Simulation summary

r2SCAN+rVV10 predicts that trigonal Sr₃CaNb₂O₉ in P-3m1 has an E_f of -3.24 eV atom⁻¹.
LAK gives monoclinic Sc₂InAl₃Mg₃O₁₂ in Cm (remark: doubtful: it includes the strain energy of another functional's geometry) an E_f of -3.20 eV atom⁻¹.
DFT (r2SCAN) gives CaCuNiP2 in I-4m2 (remark: doubtful: it includes the strain energy of another functional's geometry) an E_f of -0.79 eV atom⁻¹.
MACE-MPA-0+D3(BJ) (machine-learned potential) predicts that monoclinic In₂SeS in Cm has an E_f of -0.55 eV atom⁻¹.
PBE+U predicts that hexagonal Mn₂V₃O₈ in P6₃mc has an E_f of -2.34 eV atom⁻¹.
AM05 predicts that monoclinic Ga₂PAs in Cm has an E_f of -0.37 eV atom⁻¹.
PET-MAD-S 1.6 (machine-learned potential) gives orthorhombic HfMoNb₂N₄ in Pmm2 an E_f of -1.26 eV atom⁻¹.
rVV10 gives PbAs2S2Te2 in R-3m an E_f of -0.25 eV atom⁻¹.
r2SCAN+rVV10 predicts that rock-salt hafnium nitride in Fm-3m has an E_f of -2.07 eV atom⁻¹. When HfN (Fm-3m) is measured, the formation enthalpy is -88.2 kcal/mol (B1, 298 K).
DFT-PBE predicts that orthorhombic Au₂PbP₂ in Cmcm (remark: doubtful: it includes the strain energy of another functional's geometry) has an E_f of -0.15 eV atom⁻¹.
PET-MAD-S 1.6 (machine-learned potential) predicts that orthorhombic InGaAsBi in Pmm2 has an E_f of -0.17 eV atom⁻¹.
DFT-PBEsol gives hexagonal WMoN₂ in P6₃/mmc (remark: doubtful: it includes the strain energy of another functional's geometry) an E_f of -0.49 eV atom⁻¹.
rev-vdW-DF2 gives PbCdSSe in P-6m2 an E_f of -0.37 eV atom⁻¹.
AM05 gives orthorhombic Ta₅NbC₃N₃ in Imm2 (remark: doubtful: it includes the strain energy of another functional's geometry) an E_f of -0.75 eV atom⁻¹.
SCAN gives monoclinic GaAsP₂S₆ in P2₁ (remark: doubtful: it includes the strain energy of another functional's geometry) an E_f of -0.25 eV atom⁻¹.
DFT-PBEsol gives tetragonal PtCd₃Se₃Te in P4/mmm an E_f of -0.27 eV atom⁻¹.
DFT-PBE gives monoclinic SnPtS₄ in P2/m (remark: doubtful: it includes the strain energy of another functional's geometry) an E_f of -0.50 eV atom⁻¹.
DFT (LDA) gives MgZnSe2 in R3m (remark: doubtful: it includes the strain energy of another functional's geometry) an E_f of -0.93 eV atom⁻¹.
r2SCAN+rVV10 gives CdZnO2 in P-4m2 an E_f of -1.40 eV atom⁻¹.
DFT (r2SCAN) predicts that orthorhombic TaOTe in Pmn2₁ (remark: doubtful: it includes the strain energy of another functional's geometry) has an E_f of -1.29 eV atom⁻¹.
DFT-PBEsol predicts that tetragonal Sr₂TiMoO₆ in I4/m has an E_f of -2.90 eV atom⁻¹.
r2SCAN+D3(BJ)-ATM predicts that trigonal InAl₂P₂As in P3m1 has an E_f of -0.56 eV atom⁻¹.
AM05 gives rhombohedral VAlO₃ in R32 (remark: doubtful: it includes the strain energy of another functional's geometry) an E_f of -2.68 eV atom⁻¹.
DFT-PBEsol predicts that rhombohedral Ru₄SnSi₃ in R3 has an E_f of -0.46 eV atom⁻¹.